Calculated properties

At the r2SCAN+rVV10 level, the etch step (*O)SiF3 + HCl(g) → *OH + SiClF3(g) (HCl breaking the last Si-O back bond; once the site has reacted with 2 HF) on amorphous SiO2 surface bearing 1.4 free OH groups per square nanometer (Si site with initial Si-F bond lengths of 1.56, 1.57 and 1.58 Å and Si-O of 1.59 Å, cleavage of the 1.59 Å bond, 1.45 nm² surface cell) (remark: this method missed its lab check on barriers; one patch of a glass that a learned potential made; one site of one small amorphous model; the surface is metastable, as it has a lower form) shows a reaction barrier measured from the adsorbed initial state of 1.26 eV, an E_TS (relative to separated reactants) of 0.84 eV, a ΔE‡_rev (adsorbed products → TS) of 0.80 eV and an overall E_a (max. rise from any state to a later one, incl. desorption) of 1.26 eV.
At the r2SCAN+rVV10 level, layered hexagonal phase of BeO with a zinc cation fraction of 8.33%, constrained to stay flat (cell and ions relaxed to zero stress, single Be44Zn4O48 SQS cell) (remark: not checked against measurements) shows a total energy relative to the wurtzite structure of 275.2 meV per formula unit.